Computed values

Task: estimate the PBEsol on r2SCAN geometries result for a single interstitial Ge atom in a-Al₂O₃ (charge +2, Fermi level at mid-gap, mean over cells' lowest sites) (remark: not checked against measurements; a learned potential made the glass; this method may prefer other sites).
Answer: solution energy with bulk germanium as the reference state 0.93 eV and formation energy with μ_Ge set to the energy of an isolated Ge atom -3.22 eV

Task: estimate the r²SCAN result for an interstitial W atom (Wᵢ) in niobium subnitride (Nb₂N) [P3̄1m, trigonal] (remark: not checked against measurements; a lower, disordered structure isn't counted; it pushes an atom of N off its site).
Answer: impurity formation energy of W with μ_W = E_bulk(W) 7.59 eV

Q: What does DD-PBE0 on r2SCAN geometries give for a single interstitial Cu atom in a-Ge₂As₃Se₅ (charge -1, Fermi level at mid-gap, mean over cells' lowest sites) (remark: not checked against measurements; a learned potential made the glass; the guest binds to a flaw of the glass in some cells; the glass settled further in some cells)?
A: The formation energy with μ_Cu set to the energy of an isolated Cu atom is -2.79 eV.

Q: What does RPBE on r2SCAN geometries give for interstitial Ru in NbN [P-6m2] (remark: not checked against measurements)?
A: The impurity formation energy of Ru with μ_Ru = E_bulk(Ru) is 9.92 eV.

Q: What does r2SCAN+rVV10 on rescaled r2SCAN geometries give for an interstitial Cl atom (Clᵢ) in ruthenium monoaluminide (RuAl) [Pm3̄m, cubic] (most stable site, Cl next to 2 Al and 4 Ru, Cl taken from Cl2 gas) (remark: not checked against measurements)?
A: The dissolution energy neglecting zero-point vibrations is 4.50 eV and the impurity solution energy after r2SCAN zero-point correction is 4.55 eV.

Task: estimate the RPBE on r2SCAN geometries result for a single interstitial Mo atom in a-W₄N (relaxed from the largest voids, mean over sites) (remark: not checked against measurements; a learned potential made the glass).
Answer: solution energy with bulk molybdenum as the reference state 0.85 eV

Task: estimate the rev-vdW-DF2 on r2SCAN+rVV10 geometries result for one triplet O2 molecule in Si₄O₅N₂ in the amorphous state (at one cell's lowest site, centred 3.04 Å from the nearest atom of the undisturbed glass, closest contact O to O 3.00 Å) (remark: not checked against measurements; a learned potential made the glass; the search can miss sites where the gas takes an electron or reacts).
Answer: dissolution energy (referenced to the free gas, negative if favorable) -0.25 eV

Q: What does RPBE on rescaled r2SCAN geometries give for O trapped at a vacancy of Si in pentatitanium trisilicide (Ti₅Si₃) [P6₃/mcm, hexagonal] (O next to 3 Ti, including the vacancy's formation, O taken from H2O with release of H2, removed Si referred to the pure element) (remark: not checked against measurements; a site further from the vacancy may bind it more)?
A: The dissolution energy neglecting zero-point vibrations is 1.87 eV and the impurity solution energy after r2SCAN zero-point correction is 1.64 eV.

Task: estimate the rev-vdW-DF2 on r2SCAN+rVV10 geometries result for one Ne atom in amorphous SiCN:H with a hydrogen content of 21 at.% (simulation cell Si₄₆N₃₂C₂₆H₂₈) (at one cell's lowest site, centred 2.54 Å from the nearest atom of the undisturbed glass, closest contact Ne to H 2.55 Å) (remark: not checked against measurements; the glass is a bond-switching model).
Answer: dissolution energy (referenced to the free gas, negative if favorable) -0.13 eV

Q: What does PBE0-D3(BJ) on r2SCAN+rVV10 geometries give for one HF molecule in SiO₂ in the amorphous state (at one cell's lowest site, centred 2.49 Å from the nearest atom of the undisturbed glass, closest contact H to O 1.60 Å) (remark: not checked against measurements; a learned potential made the glass)?
A: The dissolution energy (referenced to the free gas, negative if favorable) is -0.36 eV.

Q: What does RPBE on r2SCAN geometries give for interstitial Au in NiSi [Pnma] (remark: not checked against measurements; it pushes an atom of Ni off its site)?
A: The impurity formation energy of Au with μ_Au = E_bulk(Au) is 2.09 eV.

Q: What does optB86b-vdW on r2SCAN geometries give for a Cu-for-Ta substitution (CuTa) in ditantalum carbide (Ta₂C) [P3̄m1, trigonal] (rich limits set by the pure elements or spontaneous vacancies, ignoring other compounds) (remark: not checked against measurements)?
A: The solution energy of Cu under Ta-rich conditions, relative to bulk Cu is 3.38 eV and the solution energy of Cu under C-rich conditions, relative to bulk Cu is 2.38 eV.

Task: estimate the RPBE on r2SCAN geometries result for an Al-for-N substitution (AlN) in tantalum heminitride (Ta₂N) [P3̄1m, trigonal] (the lowest of the inequivalent sites, rich limits set by the pure elements or spontaneous vacancies, ignoring other compounds) (remark: not checked against measurements).
Answer: solution energy of Al under Ta-rich conditions, relative to bulk Al 4.12 eV and solution energy of Al under N-rich conditions, relative to bulk Al 6.47 eV

Q: What does DD-PBE0 on r2SCAN geometries give for a single Al interstitial in H-free a-SiOC containing 9% C (charge +3, Fermi level at mid-gap, mean over cells' lowest sites) (remark: not checked against measurements; the glass is a bond-switching model)?
A: The formation energy with μ_Al set to the energy of an isolated Al atom is -1.04 eV.

Q: What does optB86b-vdW on r2SCAN geometries give for an Al-for-N substitution (AlN) in hafnium(III) nitride (HfN) [Fm3̄m, cubic] (rich limits set by the pure elements or spontaneous vacancies, ignoring other compounds) (remark: not checked against measurements)?
A: The solution energy of Al under Hf-rich conditions, relative to bulk Al is 4.96 eV and the solution energy of Al under N-rich conditions, relative to bulk Al is 6.62 eV.

Task: estimate the PBEsol on rescaled r2SCAN geometries result for an interstitial H atom (Hᵢ) in hafnium metal (Hf) [P6₃/mmc, hexagonal] (most stable site, H taken from H2 gas).
Answer: dissolution energy neglecting zero-point vibrations -0.44 eV and impurity solution energy after r2SCAN zero-point correction -0.37 eV